When the gas-phase dissociative ionization e⁻ + NiHBr → NiH + Br⁺ + 2 e⁻ is calculated with PBE0-D3(BJ)//ωB97X-D3(BJ) (remark: not checked against measurements), the 0 K thermochemical threshold energy is 14.69 eV.
When the gas-phase dissociative ionization e⁻ + Mo(allyl)2 → Mo(allyl) + allyl⁺ + 2 e⁻ is calculated with ωB97M-V//ωB97X-D3(BJ) (remark: not checked against measurements; a ground state's spin is unsure), the 0 K thermochemical threshold energy is 11.17 eV.